DFT results

Formula  Symmetry  Case  Functional  Remark  Result
missing silicon atom on the B20 RhSi(100) surface terminated by a mixed rhodium–silicon layer  -  most stable bulk-truncated termination  RPBE  not checked against measurements  300 °C effective formation energy referred to the bulk crystal at stoichiometry 0.57 eV
the Si adatom on Si-terminated ThSi2-type LaSi2(101)  -  ideal cut  PBEsol  not checked against measurements; its lowest form is Si vacancy plus 2 × Si adatom; another, rearranged cut of this plane is lower; this ideal face wouldn't be stable in equilibrium  300 °C effective formation energy referred to the bulk crystal at stoichiometry -1.07 eV
Si adatom on Si-terminated fluorite NiSi2(311)  -  most stable bulk-truncated termination  r²SCAN  not checked against measurements; which defect holds an off-stoichiometry is unsure; this ideal face wouldn't be stable in equilibrium  300 °C effective formation energy referred to the bulk crystal at stoichiometry -0.85 eV
the Si adatom on Hf/Si-terminated CuAl2-type Hf2Si(211)  -  ideal cut, lowest-energy termination  RPBE  not checked against measurements; this ideal face wouldn't be stable in equilibrium  300 °C effective formation energy referred to the bulk crystal at stoichiometry -0.05 eV
silicon adatom on the C40 TaSi2(11-20) face terminated by both silicon and tantalum  -  most stable bulk-truncated termination  RPBE  not checked against measurements; this ideal face wouldn't be stable in equilibrium  300 °C effective formation energy referred to the bulk crystal at stoichiometry -0.35 eV
the Al vacancy on Al-terminated CsCl-type OsAl(100)  -  ideal cut, lowest-energy termination  r²SCAN  not checked against measurements; uses lower magnetic states in which it wasn't relaxed  300 °C effective formation energy referred to the bulk crystal at stoichiometry 1.25 eV
surface V_Si on HfSi(001) (FeB prototype, Hf/Si termination)  -  most stable bulk-truncated termination  RPBE  not checked against measurements; this ideal face wouldn't be stable in equilibrium  300 °C effective formation energy referred to the bulk crystal at stoichiometry 1.48 eV
single Al vacancy at the mixed Al/Ru-terminated Ru2Al3(103) surface (Os2Al3 type)  -  most stable bulk-truncated termination  RPBE  not checked against measurements; uses lower magnetic states in which it wasn't relaxed  300 °C effective formation energy referred to the bulk crystal at stoichiometry 0.79 eV
Al adatom on the Al/Li-terminated (111) surface of Cu3Au-type Al3Li  -  most stable of the surface-atom displacements tried in the original surface cell  PBEsol  not checked against measurements; its lowest form is Al on Li's site plus Li adatom; this form of the face wouldn't be stable in equilibrium  300 °C effective formation energy referred to the bulk crystal at stoichiometry 0.37 eV
Zr vacancy on Si-terminated C49 ZrSi2(130)  -  most stable bulk-truncated termination  PBEsol  not checked against measurements; its lowest form is Si vacancy plus Zr vacancy plus Si adatom; a lower form of the defect may exist; this ideal face wouldn't be stable in equilibrium  300 °C effective formation energy referred to the bulk crystal at stoichiometry 0.46 eV
CaSi2  R-3m  V_Ca-V_Si divacancy  PBEsol  the same calculation in r2SCAN missed its lab check on diffusion in compounds  E_f,eff (300 °C, stoichiometric composition) 2.27 eV
RuAl  Pm-3m  Al on Ru's site paired with one Ru vacancy  r²SCAN  this method missed its lab check on diffusion in compounds; uses lower magnetic states in which it wasn't relaxed  E_f,eff (300 °C, stoichiometric composition) 2.30 eV
Al3Lu(100) surface Al vacancy (L12, Al/Lu-terminated)  -  most stable bulk-truncated termination  PBEsol  not checked against measurements  300 °C effective formation energy referred to the bulk crystal at stoichiometry 1.19 eV
adsorbed Al atom on Al-terminated ScAl(100) (CsCl structure)  -  most stable bulk-truncated termination  RPBE  not checked against measurements  300 °C effective formation energy referred to the bulk crystal at stoichiometry 0.97 eV
nickel adatom on the Si termination of MnP-type NiSi(011)  -  most stable bulk-truncated termination  RPBE  not checked against measurements  300 °C effective formation energy referred to the bulk crystal at stoichiometry 0.97 eV
Hf adatom on the C49 HfSi2(021) slab terminated by a layer of Si atoms  -  bulk-truncated surface  r²SCAN  not checked against measurements; uses lower magnetic states in which it wasn't relaxed; another, rearranged cut of this plane is lower; this ideal face wouldn't be stable in equilibrium  300 °C effective formation energy referred to the bulk crystal at stoichiometry 2.06 eV